Task: estimate the r2SCAN+rVV10 result for a free-standing (101) film of 8 cation layers cut from polar orthorhombic (Pca21) HfO2 (polar axis c, with 1 × (O replaced by N on the positive face and H⁺ added on the negative face) per 36 Å² cell) (remark: not checked against measurements; the bare film is only metastable; sensitive to the arrangement of H).
Answer: ΔIP vs. bare film (bulk VBM reference, mean of both surfaces) -0.32 eV

Q: What does r2SCAN+rVV10 give for a free-standing (110) film of 6 cation layers cut from tetragonal (P42/nmc) Hf0.5Zr0.5O2 (indexed on a 3.6 × 3.6 × 5.2 Å cell, Hf and Zr in alternate planes, with 1 HCl taken up on each face per 26 Å² cell) (remark: not checked against measurements; the bare film is only metastable; it may have no barrier to the lower form; sensitive to the arrangement of H; only metastable)?
A: The ΔIP vs. bare film (bulk VBM reference, mean of both surfaces) is -0.40 eV.

Q: What does one-shot HSE06 on r2SCAN+rVV10 orbitals and geometries give for an unsupported 10-cation-layer (110) film of zinc-blende ZnO (space group F-43m) (indices based on a 4.5 × 4.5 × 4.5 Å unit cell, 2×2 supercell, coverage of 3 H2O per 58 Å² on each side) (remark: not checked against measurements; sensitive to the arrangement of H)?
A: The ΔIP vs. bare film (bulk VBM reference, mean of both surfaces) is -1.39 eV.

Q: What does r2SCAN+rVV10 give for a freestanding (111)-oriented ZrO2 thin film 5 cation layers thick, cut from the ferroelectric orthorhombic Pca2_1 phase (polar axis ∥ c, biaxial strain ε = -1.5%, 1 × (OH⁻ on the +P face, H⁺ on the −P face) added per 44 Å² surface cell) (remark: not checked against measurements; the bare film is only metastable; sensitive to the arrangement of H)?
A: The ΔIP vs. bare film (bulk VBM reference, mean of both surfaces) is -0.63 eV.